According to r²SCAN, Mn1 Pt2 Ti1 in P4/mmm, #123 has a net spin moment of 0.73 μ_B/atom. At the r²SCAN level, Y7CoSe5 in Cmc21 shows an occupation n_4d per Y atom of 2.1, an yttrium 4d band centre (filled states only, Fermi level at zero) of -2.87 eV, an occupation n_3d per Co atom of 7.7, a cobalt 3d band centre (filled states only, Fermi level at zero) of -2.07 eV, an occupation n_4p per Se atom of 4.6 and a selenium 4p band centre (filled states only, Fermi level at zero) of -5.04 eV. At the r²SCAN level, Pd2 Y3 Zn3 in P-62m, #189 shows an enthalpy of formation of -0.60 eV per atom. At the r2SCAN+rVV10 level, Cs9 Ga1 O4 in I4/mcm, #140 shows a ρ of 2.96 g cm⁻³. At the r2SCAN+U level, F6 K1 Ni1 Sc1 in Imma, #74 shows a CBM effective mass of 3.70 mₑ. At the r²SCAN level, Mg1 Pd4 Sc2 Zn1 in R-3m, #166 shows a mean imaginary dielectric constant ε₂ due to interband transitions at wavelengths of 800 to 2500 nm of 13. According to r2SCAN+rVV10, Ce3 Li1 Rb4 Te8 in R-3m, #166 has a net spin moment of 0.00 μ_B/atom. At the r²SCAN level, In1 O6 Pt1 Te1 in P4_2nm, #102 shows a product of resistivity and electron mean free path along the least favourable axis of 202 ×10⁻¹⁶ Ω m². According to r²SCAN, Ge2 Hf1 O6 in C2/c, #15 has a Hf-site Vzz of -12.8 ×10²¹ V/m², an EFG asymmetry parameter η at the Hf site of 0.63, an absolute value of eQV_zz/h at the hafnium nucleus of 1045 MHz, a highest Hf NQR frequency of 215 MHz, a Ge-site Vzz of 5.11 ×10²¹ V/m² and an EFG asymmetry parameter η at the Ge site of 0.36. At the r2SCAN+U level, Ca1 O6 Ta1 W1 in P4_2nm, #102 shows a density of states effective mass for electrons of 3.3 mₑ, a conduction-band effective DOS at 300 K of 1.5e+20 per cm³, a ΔE to next CB (same spin) of 0.00 eV, an E_CBM(opposite spin) − E_CBM of 0.37 eV, an effective mass (holes) of 12 mₑ and a density-of-states mass md* for holes of 11 mₑ. According to r2SCAN+rVV10 shifted to the HSE06 gap, Br4 Pb1 Sn1 in C2/m, #12 has an index of refraction for 589 nm light polarized perpendicular to the bc-plane of 2.33, a refractive index for 589 nm light polarised parallel to the c-axis of 2.42 and an index of refraction along b at a wavelength of 589 nm of 2.42. At the r2SCAN+rVV10 level, C14H18Ag2Br4N2 in P2_1/c, #14 shows a mean Bader effective charge QB of Ag of 0.45 e, a mean Bader effective charge QB of C of 0.18 e, a mean Bader effective charge QB of N of -1.34 e, a mean Bader effective charge QB of H of 0.10 e and a mean Bader effective charge QB of Br of -0.62 e.